When a (112) slab of GdMgSn (space group I4/mmm, No. 139) is calculated with r²SCAN, the surface energy γ is 0.87 J/m2.
We ran r²SCAN on W2MoGeSi5 (space group Cmmm, No. 65) and found that its density is 9.14 g/cm3, its crystal binding energy relative to isolated atoms is 5.70 eV/atom and its electronic DOS g(EF) is 0.07 per eV per atom.
We ran r²SCAN on a (10-116) slab of SrLa2Y5NiBi6S2 (space group R3m, No. 160) (remark: on the Ni side of (1 0 −1 16), next to Ni) and found that its r²SCAN barrier height ΔE‡ for dissociating adsorbed H2 is 0.06 eV, its r2SCAN TS energy for H2 dissociation relative to the gas-phase molecule and clean surface is -0.61 eV and its energy of dissociatively adsorbed H2 with adjacent fragments, using the r²SCAN functional is -0.65 eV.
When Zr4NbN5 (space group I4/mmm, No. 139) is calculated with r²SCAN, the net magnetic moment μ is 0.00 Bohr magnetons per atom.
We ran HSE06+D3 on NbSCl (space group P-3m1, No. 164) and found that its formation enthalpy is -1.37 eV/atom.
When ordered KGa0.5Al0.5O2 (space group C2, No. 5) is calculated with r²SCAN, the calculated bandgap is 3.90 eV.
When Ca(OH)2 (space group P-3m1, No. 164) is calculated with HSE, the calculated bandgap is 6.05 eV.
When LiSb4Te4 (space group P-3m1, No. 164) is calculated with r²SCAN+D4, the compression modulus is 35 GPa.
We ran r²SCAN+rVV10 on a (010) slab of Cs2PdAu2 (space group Cmce, No. 64) (slab: large) and found that its OH adsorption energy E_ads from the exchange-correlation functional used in this trial is -0.97 eV.
When Sr4La2Bi2Mg3NiTa4O24 (space group P-1, No. 2) is calculated with r²SCAN, the formation enthalpy is -2.97 eV/atom.
When Pb21RhV6O28(PO4)7 (space group R3, No. 146) is calculated with r²SCAN+rVV10, the formation enthalpy is -2.01 eV/atom.
We ran r²SCAN on ordered CdSe0.75S0.25 (space group I-42m, No. 121) and found that its net magnetic moment μ is 0.00 Bohr magnetons per atom.